Computed values

Q: What does PET-OMat-S (machine-learned potential) give for monoclinic SnGeSi7C3 (Cm)?
A: The volume is 15.9 Å³/atom.

Task: estimate the hybrid DFT (HSE06) result for tetragonal Hf2OCl5 (I4/mmm) ((001)-plane biaxial strain: -2%).
Answer: calculated band gap 0.00 eV

Task: estimate the MACE-MPA-0 (machine-learned potential) result for orthorhombic Ba3SrPb2O8 (Amm2) (remark: without LO-TO splitting).
Answer: top optical phonon 645 cm-1

Task: estimate the DFT (r2SCAN) result for NpSe2 (P4/nmm).
Answer: density of states within about 0.2 eV of the Fermi level 0.296 states/eV per atom, spin polarisation near the Fermi level 47.20 % and largest spin moment on one atom 3.740 μB